DFT results

With rev-vdW-DF2//r²SCAN+rVV10, we obtain for the reaction Si2H6(g) → Si2H5* + H* (dissociative adsorption; Si2H5 goes to the P atom and H to the Si atom) at the two atoms of one dimer (bare Si and bare P) on clean Si(001)-(2×1) (2.36 nm² surface cell) (remark: not checked against measurements) an E$_{ads}$ before reaction (negative = bound) of -0.54 eV and an energy change on going from the separated reactants to the product of -1.55 eV.
Calculations on the reaction O-H* + AlEt3 → O-AlEt2* + C2H6 (first ligand exchange) on hydroxylated alpha-Al$_{2}$O$_{3}$ (0001) surface with 15.3 bridging OH groups per square nanometre (1.37 nm² surface cell) with HSE06-D3(BJ)//r²SCAN+rVV10 (remark: not checked against measurements) yield an E$_{ads}$ before reaction (negative = bound) of -1.90 eV, a reaction energy ΔE, separated reactants → separated products of -2.47 eV, a reaction energy at the most stable site found, from separated reactants to separated products of -2.88 eV, an energy change from separated reactants to products still adsorbed on the surface of -2.79 eV and a ΔE$_{des}$ of the gaseous product of 0.32 eV.